DFT results

Compound, Space group, Functional, Result
Cr2PaSbO8, I-4m2, r2SCAN+U, volume 13.3 Å³/atom
CuScSn2Se5, Cmc21, r2SCAN+rVV10, states at Fermi level with spin-orbit coupling 0.51 per eV per atom